compound  space group  case  theory  remark  Arrhenius activation energy at 300 °C of the net-transport (not tracer) diffusivity of Pt (in the basal plane) [eV]  log10 of the net-transport (not tracer) diffusivity of Pt in cm²/s at 100 °C (in the basal plane)  log10 of the net-transport (not tracer) diffusivity of Pt in cm²/s at 300 °C (in the basal plane)  log10 of the net-transport (not tracer) diffusivity of Pt in cm²/s at 400 °C (in the basal plane)
Pt2Al3  P-3m1, No. 164  Pt-rich by 0.2 at.%  RPBE + transition-state theory with r2SCAN vibrations  the same calculation in r2SCAN missed its lab check on diffusion in compounds; a lower path may exist  1.83  -28.5  -20.6  -18.1